Formula; Symmetry; Theory; Result
Mn2IrO4; P2/m, no. 10; DFT-PBEsol; "arithmetic mean of the Voigt and Reuss shear moduli 47.98 GPa; Hill-averaged Young's modulus 129.9 GPa; maximum local spin moment 4.149 Bohr magnetons; ν_H 0.354; isotropic aggregate V_P 5.132 km/s; transverse sound velocity v_t of the polycrystalline aggregate 2.441 km/s"
In2PAs; Pm, no. 6; DFT-r2SCAN; atomic volume 27.1 Å³/atom